DFT results

D022 TaAl3 (space group I4/mmm) by r2SCAN -> states at the Fermi level per eV per atom of its element (Ta 5d) 0.51, states at the Fermi level per eV per atom of its element (Al 3p) 0.026
Na3Tl3HgBr8 (space group R-3m) by r2SCAN+rVV10 -> hole mass (in the ab plane) 2.3 m_e, hole mass (along c) 0.40 m_e
triclinic CmPSe4 (space group P-1) by r2SCAN+rVV10 -> energy of formation -0.93 eV per atom
Zr5ZnSb2 (space group I4/mcm) by r2SCAN -> interband ε2 (0.5 eV) 70, interband ε2 (0.75 eV) 46, interband ε2 (1 eV) 37, interband ε2 (1.25 eV) 33, interband ε2 (1.5 eV) 24, interband ε2 (2 eV) 13
Ba2NiPdZn6 (space group Fm-3m) by r2SCAN -> states at the Fermi level per eV per atom of its element (Ba 5d) 0.86, states at the Fermi level per eV per atom of its element (Ni 3d) 0.30, states at the Fermi level per eV per atom of its element (Pd 4d) 0.12, states at the Fermi level per eV per atom of its element (Zn 3d) 0.004
monoclinic NaBrO2 (space group P21/c) by r2SCAN shifted to the HSE06 gap -> refractive index at long wavelengths 1.79, electronic permittivity 3.19, refractive index at 589 nm 1.84, birefringence at long wavelengths 0.281, birefringence at 589 nm 0.326, Abbe number 21
Na5Cr3F14 (space group P21/c) by r2SCAN+U -> energy of formation -3.07 eV per atom
orthorhombic Ca4CuGa3 (space group Pmm2) by r2SCAN -> elastic constant (C44) 27.3 GPa, elastic constant (C55) 25.8 GPa, elastic constant (C66) 34.6 GPa